Computed values

HSE06 hybrid DFT predicts that the point defect Bi_Te in a sheet of TeSe2 (1 out of 12) (remark: doubtful: the cells may differ in a second way, such as a distortion that only some of them made, so their differences needn't come from the stated change) has a computed largest gap near E_F of 1.566 eV and a computed E_LUMO − E_HOMO of 1.566 eV.
r2SCAN meta-GGA gives the (0001) facet of Ag2Cu5 [R-3m, #166] (film 14.8 angstroms in thickness) a mean nearest-neighbour distance of 2.551 Å, a slab thickness between the outermost nuclei of 12.32 Å and a smallest interatomic separation of 2.493 Å.
rigid-ion Morse (force field) gives the (11-20) surface of α-Fe2O3 [R-3c] (4.7 Å film) a surface energy of 3.7 J/m^2. Experiment gives Fe2O3 (R-3c) a mean surface energy of 1.35 J/m² (300 K).
r2SCAN meta-GGA gives the point defect H_i^{0} in YIr3 [C2/m, #12] (36-atom supercell) a density of electronic states g(E) within roughly 0.4 eV on either side of the Fermi level of 0.802 states/eV per atom.
MS-PBEl gives the point defect v_Pd^{0} (site 2 of 4) in YZr2Pd9 [P4/mmm, #123] (24-atom supercell) a density of electronic states g(E) within roughly 0.4 eV on either side of the Fermi level of 0.155 states/eV per atom.
RPA@r2SCAN predicts that TaNbNiSi2 [Cm, #8] has a mixing energy relative to Nb2NiSi2 and Ta2NiSi2 in the Immm structure of -8.321 meV/atom.
HSE06 hybrid DFT gives the (100) facet of BaMn2Bi2 [I4/mmm, #139] (film 6.8 angstroms in thickness) (remark: not the ground state; doubtful) a spin polarization near the Fermi level of 20.49 %.
HSE12s predicts that the (001) facet of Pt2Pd5 [C2/m, #12] (film 18.2 angstroms in thickness) has a density of electronic states g(E) within roughly 0.2 eV on either side of the Fermi level of 1.114 states/eV per atom.
DFT (PBEsol) gives a neutral Ni vacancy (next to 8 Mn and 4 Ni) in Mn5PtNi6 [Pmmm] (24-atom cell) a density of electronic states g(E) within roughly 0.4 eV on either side of the Fermi level of 1.049 states/eV per atom, a spin polarization near the Fermi level of 26.13 %, a total magnetic moment per cell of 40.78 μ_B and a maximum local spin moment of 3.425 μ_B.
rev-vdW-DF2 gives a 2D sheet of NbTeI3 [P2/c, #13] (1 ML) (remark: doubtful) a reciprocal of the direction-averaged inverse hole effective mass of 0.775 m_0.
HSE06+D3(BJ) predicts that the point defect Hf_Ti in TiBrI2 [Amm2, #38] (1 out of 8) (remark: doubtful) has a computed largest gap near E_F of 1.049 eV.
TASK gives ScCuSSe [C2/m, #12] a computed smallest valence-to-conduction band gap at the same k-point of 1.500 eV.